Calculated properties

Calculations on AuPd4Mn in Cmmm with DFT (r2SCAN) yield a mean Bader basin volume (Mn) of 10.7 Å³, a mean Bader basin volume (Pd) of 15.7 Å³ and a mean Bader basin volume (Au) of 18.2 Å³.

With r2SCAN+U, we obtain for CoNbO4 in C2/m an elastic constant (C44) of 56.6 GPa, an elastic constant (C55) of 66.6 GPa, an elastic constant (C66) of 55.2 GPa, an elastic constant (C15) of -6.3 GPa, an elastic constant (C25) of -8.6 GPa and an elastic constant (C35) of 11.6 GPa.

Calculations on Ta2MnAl3 in R-3m with DFT (r2SCAN) yield a shear modulus of 125 GPa, a Young's modulus of 299 GPa, a Poisson ratio of 0.19, a density of 9.05 g/cm³, a hydrostatic bulk modulus of 161 GPa and a universal anisotropy index of 0.00.

With r2SCAN+rVV10, we obtain for La3N2I3 in Cmcm a volume of 29.2 Å³/atom.

Calculations on Ni3Mg2As in P63/mmc with DFT (r2SCAN) yield a magnetic moment of 0.00 μB/atom.

Calculations on CaBa2S3 in Immm with r2SCAN+rVV10 shifted to the HSE06 gap yield an onset of direct absorption at 1 per μm of 3.32 eV, a calculated onset above band gap of 0.22 eV, an onset of direct absorption at 10 per μm of 3.73 eV, a direct absorption at 589 nm of 0.00 per μm and an efficiency of an ideal solar cell 0.5 μm thick by direct absorption of 2.0 %.

With DFT (r2SCAN), we obtain for Pt12TiSc3 in P4/mmm an interband ε2 (3 eV) of 31 and an interband ε2 (5 eV) of 8.4.

With DFT (r2SCAN), we obtain for Mg4Pd15Sb in P4/mmm a nearest neighbours (Mg–Pd) of 2.76 Å, a nearest neighbours (Pd–Pd) of 2.77 Å and a nearest neighbours (Pd–Sb) of 2.80 Å.